According to HSE, an oxygen divacancy (V$_{O}$–V$_{O}$) in sapphire (aluminum oxide) (charge +1, spin 1/2, about Ci symmetry, nucleus: O with 4 Al at 1.87 to 1.96 Å, 3.22 Å from the atom with the most spin, mean of 2 alike) has a smallest-magnitude principal value of the ¹⁷O hyperfine tensor of -11.8 MHz, a ¹⁷O A-tensor eigenvalue of intermediate magnitude of -11.8 MHz, an oxygen-17 hyperfine interaction tensor eigenvalue farthest from zero of -20.5 MHz and a core spin-polarisation contribution to A$_{iso}$(¹⁷O) of 2.04 MHz.
At the PBE0-D3(BJ) level, gaseous MoO2Cl2(NH3) shows a central-atom-to-ligand Mo-O distance of 1.672 Å, a shortest Mo-Cl distance, centre to ligand of 2.276 Å, a max. Mo-Cl bond length (central atom to ligand) of 2.339 Å, a central-atom-to-ligand Mo-N distance of 2.296 Å, a partial charge on the central Mo from IAO population analysis of 1.59 e and a Bader charge of the central Mo atom of 2.53 e.
At the r2SCAN-D4//ωB97X-D3(BJ) level, the WF$_4$ + H channel of gas-phase WHF$_4$ dissociation (remark: not checked against measurements) shows a BDE at 0 K of 2.43 eV.
At the LAK on r2SCAN geometries level, an In atom (bonded to 5 O; to 6 O without the defect; 2.98 Å from the defect) at interstitial H (charge +1; as a hydroxyl; nearest metals Zn at 2.3 Å, In at 2.6 Å, Ga at 2.6 Å, Zn at 2.7 Å and In at 3.0 Å) in amorphous InGaZnO$_4$ quenched at 270 K/ps (remark: such values missed their lab check, which had only other elements; a learned potential made the glass; the sign means little, as η is near 1) shows a ¹¹⁵In NMR quadrupolar coupling parameter C_Q of 162 MHz.
According to RPBE//r2SCAN+rVV10, the reaction 1/2 N2(g) → N(surface) on initially clean Ru(0001) after adsorption of 15.9 N atoms per nm² (A = 0.76 nm² per surface cell) (remark: r2SCAN+rVV10 missed its lab check; a rebuilt layer, which a real surface needn't reach) has a mean energy of reaction for building up this coverage from zero of 0.40 eV and a mean reaction energy between 11.9 nm⁻² and this coverage of 1.02 eV.
At the HSE level, substitutional W on the Mo site next to Se vacancy in freestanding 2H-MoSe$_2$ monolayer (remark: such sites, shapes and spins missed their lab check) shows an overall spin moment when the charge is 0 of 0.0 μB, a d(W–Se) to the nearest neighbour at q = 0 of 2.48 Å, a Bader charge of the W atom in charge state 0 of 1.02 e, an overall spin moment when the charge is -1 of 1 μB, a d(W–Se) to the nearest neighbour at q = -1 of 2.49 Å and a Bader charge of the W atom in charge state -1 of 1.01 e.
According to r2SCAN+rVV10, (cyclopentadienyl)tris(dimethylamido)hafnium adsorbed on a full inhibitor layer of thiophene (bound by thiophene → C4H4S*; 2.7 per nm²), less one molecule per cell, on W (110), bare (slab cell with a surface area of 1.48 nm²) has a d(H_ads–W_surf), shortest of 2.33 Å, a height of the precursor's Hf relative to the undisturbed layer's topmost non-H atom of 3.2 Å and a total Bader charge of the adsorbed molecule of -0.03 e.
According to r2SCAN on HSE06 geometries, interstitial oxygen in α-quartz silicon dioxide (charge -1, spin 1/2, about C1 symmetry, nucleus: O with 2 Si at 1.70 to 1.82 Å, part of the defect and with the most spin) (remark: the sign means little, as η is near 1) has a ¹⁷O C$_Q$ of -7.37 MHz.
At the r²SCAN level, an ordinary bond between two Si atoms near the SiO$_2$/Si(001) boundary in model 2 (1.9 Å into the Si from interface 1, total charge 0, reaction: Si-Si + H2 → Si-H + H-Si) (remark: one path at one site in one model; not checked against measurements) shows an initial-state energy relative to the isolated neutral site and gas-phase H$_2$ of 0.09 eV, a ΔE$_{TS}$ vs. neutral site + H$_2$(g) of 1.93 eV and a final-state energy relative to the isolated neutral site and gas-phase H$_2$ of 0.03 eV.
According to optB88-vdW//rev-vdW-DF2, SiH$_3$* -> SiH$_2$* + H* on δ-Ni$_2$Si(100) with Ni termination, in the b < a < c setting (remark: the same calculation in rev-vdW-DF2 missed its lab check) has an intrinsic activation energy of the surface step, from the adsorbed reactant of 0.41 eV.
According to r2SCAN on HSE06 geometries, the zinc–zinc complex (Zn$_{Si}$–Zn$_{Si}$) in silicon (charge -1, spin 1/2, about C2h symmetry, nucleus: Si with 1 Zn at 2.33 Å and 3 Si at 2.33 to 2.36 Å, 4.02 Å from the atom with the most spin, mean of 2 alike) (remark: probably depends on the cell's size; rough, as it's sensitive to the k-mesh; the isotropic part lacks core polarization) has an A$_{iso}$(²⁹Si) of 6.29 MHz and an anisotropic part b of the silicon-29 hyperfine interaction (where A∥ = a + 2b) of -0.81 MHz.
At the r²SCAN level, a calcium-for-silicon substitution in 4H-silicon carbide (P6$_3$mc) (k configuration on the Si sublattice, M(q = 0) = 2 μ_B, M(q = -1) = 1 μ_B) (remark: the spin is unsure; from an extrapolated curve; such barriers missed their lab check, and real ones can be far lower) shows a classical hole capture barrier at charge -1 from the configuration coordinate diagram of 0.33 eV.